1. CrIr3 intermetallic (Pm-3m, #221), +1.5% biaxial strain in the (110) plane: GGA-PBEsol lowest optical phonon at the zone centre (negative if imaginary) 113.7 cm⁻¹